First-principles data

HI adsorbed on Pt(111) by rev-vdW-DF2 (remark: some starts fell apart, so it may be short-lived) → shortest I–Pt bond length between adsorbate and surface 2.67 Å, d_I–H of the adsorbed species 1.65 Å